Calculated properties

TiN (100), bare, MoO2Cl2 adsorbed on a full inhibitor layer of acetic acid (bound by AcOH → C2H3O2* + ½ H2; 5.6 per nm²), A = 1.78 nm² per cell
functional: r2SCAN+rVV10
remark: the adsorbed precursor is ionized, so this holds only at about one per cell
shortest distance from the molecule's O to an inhibitor's H: 2.37 Å
height of the precursor's Mo above the undisturbed layer's top heavy atom: 2.3 Å
net Bader charge of the adsorbed molecule: -0.53 e

bare Mo(110), Mo(CO)6 adsorbed on a full inhibitor layer of butanal (bound by butanal → C4H7O* + ½ H2; 5.9 per nm²), less one molecule per cell,, 1.54 nm² cell
functional: r2SCAN+rVV10
shortest distance from the molecule's O to an inhibitor's H: 2.57 Å
height of the precursor's Mo above the undisturbed layer's top heavy atom: 2.0 Å
net Bader charge of the adsorbed molecule: -0.03 e

hydroxylated m-ZrO$_{2}$($\bar{1}$11) surface (4.5 bridging OH/nm²), tricarbonyl(trimethylenemethane)ruthenium adsorbed on a full inhibitor layer of 3-hexyne (bound by hexyne + H* → C6H11*; 3.0 per nm²), A = 1.33 nm² per cell
functional: r2SCAN+rVV10
shortest distance from the molecule's O to an inhibitor's H: 2.44 Å
height of the precursor's Ru above the undisturbed layer's top heavy atom: 2.4 Å
net Bader charge of the adsorbed molecule: -0.01 e

amorphous InGaZnO$_{4}$ film surface with an areal OH density of 6.9/nm², MoO2Cl2 adsorbed on a full inhibitor layer of aniline (bound by aniline + OH* → C6H6N* + H2O; 4.3 per nm²), A = 1.16 nm² per cell
functional: r2SCAN+rVV10
remark: one patch of a glass that a learned potential made; the slab has a lower form
shortest distance from the molecule's O to an inhibitor's H: 2.34 Å
height of the precursor's Mo above the undisturbed layer's top heavy atom: 0.2 Å
net Bader charge of the adsorbed molecule: -0.05 e

bare TiSi$_{2}$(001) in the C54 phase, MoO2Cl2 adsorbed on a full inhibitor layer of aniline (bound by aniline → C6H6N* + H*; 4.5 per nm²), less one molecule per cell,, A = 1.57 nm² per cell
functional: r2SCAN+rVV10
remark: the slab has a lower form
shortest distance from the molecule's O to an inhibitor's H: 1.98 Å
shortest distance from the molecule's Mo to an inhibitor's H: 1.97 Å
shortest distance from the molecule's Cl to the surface's Ti: 2.58 Å
height of the precursor's Mo above the undisturbed layer's top heavy atom: -2.6 Å
net Bader charge of the adsorbed molecule: -0.59 e

amorphous Al$_{2}$O$_{3}$ film surface with an areal OH density of 7.2/nm², Mo(CO)6 adsorbed on a full inhibitor layer of butylphosphonic acid (bound by BuPO3H2 + OH* → PC4H10O3* + H2O; 5.4 per nm²), less one molecule per cell,, A = 1.11 nm² per cell
functional: r2SCAN+rVV10
remark: one patch of a glass that a learned potential made; the reference layer relaxed to a lower form; the slab has a lower form
shortest distance from the molecule's O to an inhibitor's H: 2.39 Å
height of the precursor's Mo above the undisturbed layer's top heavy atom: 0.1 Å
net Bader charge of the adsorbed molecule: -0.03 e

bare (111) face of copper, RuO4 adsorbed on a full inhibitor layer of benzotriazole (bound by benzotriazole → C6H4N3* + ½ H2; 4.7 per nm²), less one molecule per cell,, A = 1.48 nm² per cell
functional: r2SCAN+rVV10
remark: it binds more strongly between the inhibitors; the adsorbed precursor is ionized, so this holds only at about one per cell
shortest distance from the molecule's O to an inhibitor's H: 2.44 Å
height of the precursor's Ru above the undisturbed layer's top heavy atom: 1.4 Å
net Bader charge of the adsorbed molecule: -0.43 e

bare (0001) face of ruthenium, RuO4 adsorbed on a full inhibitor layer of acetylacetone (enol) (bound by Hacac → C5H7O2* + ½ H2; 2.5 per nm²), A = 1.57 nm² per cell
functional: r2SCAN+rVV10
shortest distance from the molecule's O to an inhibitor's H: 2.15 Å
shortest distance from the molecule's O to the surface's Ru: 1.96 Å
height of the precursor's Ru above the undisturbed layer's top heavy atom: -1.8 Å
net Bader charge of the adsorbed molecule: -1.06 e

amorphous SiO$_{2}$ film surface with an areal OH density of 4.1/nm², W(CO)6 adsorbed on a full inhibitor layer of (dimethylamino)trimethylsilane (bound by SiMe3(NMe2) + H* → SiC3H9* + C2H7N; 2.8 per nm²), A = 1.45 nm² per cell
functional: r2SCAN+rVV10
remark: one patch of a glass that a learned potential made; the slab has a lower form
shortest distance from the molecule's O to an inhibitor's H: 2.57 Å
height of the precursor's W above the undisturbed layer's top heavy atom: 1.8 Å
net Bader charge of the adsorbed molecule: -0.03 e